First-principles data

DD-RSH-CAM run on tetragonal zirconia, interstitial N atom (N_i) (remark: this charge state isn't settled) finished: distance from the N atom to its nearest neighbour, O (charge +5) = 1.35 Å
r2SCAN run on hafnium silicate (HfSiO4) [I41/amd, no. 141], N replacing O (N_O) finished: distance from the N atom to its nearest neighbour, O (charge +5) = 1.15 Å, displacement of the N atom from the lattice site (charge +5) = 1.57 Å, distance from the N atom to its nearest neighbour, O (charge +4) = 1.17 Å, displacement of the N atom from the lattice site (charge +4) = 1.27 Å